DFT results

1. Si–Si bond scission in SiH<sub>3</sub>-SiH<sub>3</sub> (Si cluster model) by aqueous H<sub>2</sub>F<sub>3</sub>⁻, 3 further explicit waters, etchant at 1 mol/L, associative path: LC-ωPBE-D3(BJ)/SMD//B3LYP-D4 (remark: this method missed its lab check) ΔG‡ at 25 °C (maximum rise in G from the reactants or any prior minimum) 107.3 kJ mol⁻¹, log10 of the Eyring rate constant per bond (s⁻¹) at 25 °C and 1 M etchant -6.0
2. ethylenediamine-promoted aqueous Si-Si hydrolysis in Si(OH)<sub>3</sub>-SiH<sub>3</sub> (Si cluster model), 3 further explicit waters, etchant at 1 mol/L, associative path: PBE0-D3(BJ)/SMD//B3LYP-D4 (remark: this method missed its lab check) ΔG‡ at 25 °C (maximum rise in G from the reactants or any prior minimum) 57.6 kJ mol⁻¹, log10 of the Eyring rate constant per bond (s⁻¹) at 25 °C and 1 M etchant 2.7
3. breaking of the Si-O bond in a cluster model of SiO<sub>2</sub>, Si(OH)F<sub>2</sub>-OSiH<sub>3</sub>, on reaction with HF<sub>2</sub>⁻ in the aqueous phase, 3 further explicit waters, etchant at 1 mol/L, associative path: r2SCAN-D4/SMD//B3LYP-D4 (remark: this method missed its lab check) ΔG‡ at 25 °C (maximum rise in G from the reactants or any prior minimum) 29.3 kJ mol⁻¹, log10 of the Eyring rate constant per bond (s⁻¹) at 25 °C and 1 M etchant 7.7
4. reaction of H<sub>2</sub>SO<sub>4</sub> with MoO<sub>2</sub>(OH)–OMoO<sub>2</sub>OH (model compound for MoO<sub>3</sub>) that cleaves the Mo–O linkage in aqueous solution, 3 further explicit waters, etchant at 1 mol/L, its parts already together, a path on which the metal first binds the new group: ωB97M-V/C-PCM//B3LYP-D4 (remark: this method missed its lab check; rough, as its top isn't a saddle; the metal has fewer neighbors than in many solids, so may react far more easily than its film; the metal may hold too few waters; ωB97M-V's barriers on metals are below measured ones; forms with a further bridge, which can be much lower, were left out) ΔG‡ at 25 °C (maximum rise in G from the reactants or any prior minimum) 73.0 kJ mol⁻¹, log₁₀(k<sub>TST</sub>/s⁻¹) per bond (25 °C, [preassociated etchant] = 1 M) 0.0
5. Si–Si bond cleavage in the silicon cluster model SiH(SiH<sub>3</sub>)<sub>2</sub>-SiH<sub>3</sub> by two HF molecules in aqueous solution, 3 further explicit waters, etchant at 1 mol/L, its parts already together, associative path: PBE0-D3(BJ)/SMD//B3LYP-D4 (remark: this method missed its lab check) ΔG‡ at 25 °C (maximum rise in G from the reactants or any prior minimum) 139.8 kJ mol⁻¹, log₁₀(k<sub>TST</sub>/s⁻¹) per bond (25 °C, [preassociated etchant] = 1 M) -11.7
6. Si–Si hydrolysis of Si(SiH<sub>3</sub>)(OH)<sub>2</sub>-SiH<sub>3</sub> (silicon cluster model, aqueous, NH<sub>3</sub>-assisted), 3 further explicit waters, etchant at 1 mol/L, associative path: PBE0-D3(BJ)/SMD//B3LYP-D4 (remark: this method missed its lab check) ΔG‡ at 25 °C (maximum rise in G from the reactants or any prior minimum) 48.3 kJ mol⁻¹, log10 of the Eyring rate constant per bond (s⁻¹) at 25 °C and 1 M etchant 4.3
7. breaking of the Ge-Si bond in a cluster model of SiGe, Ge(SiH<sub>3</sub>)(OH)<sub>2</sub>-SiH<sub>3</sub>, on reaction with HF<sub>2</sub>⁻ in the aqueous phase, 4 further explicit waters, etchant at 1 mol/L, an alternative to the lowest path found, associative path: r2SCAN-D4/SMD//B3LYP-D4 (remark: this method missed its lab check; ωB97M-V's barriers for Ge and SiGe are far above those from measured etch rates) ΔG‡ at 25 °C (maximum rise in G from the reactants or any prior minimum) 130.5 kJ mol⁻¹
8. Si–Si bond scission by aqueous OH⁻ in SiH(GeH<sub>3</sub>)(SiH<sub>3</sub>)-SiH<sub>3</sub> (SiGe cluster model), 3 further explicit waters, etchant at 1 mol/L, associative path: PBE0-D3(BJ)/SMD//B3LYP-D4 (remark: this method missed its lab check) ΔG‡ at 25 °C (maximum rise in G from the reactants or any prior minimum) 67.1 kJ mol⁻¹, log10 of the Eyring rate constant per bond (s⁻¹) at 25 °C and 1 M etchant 1.0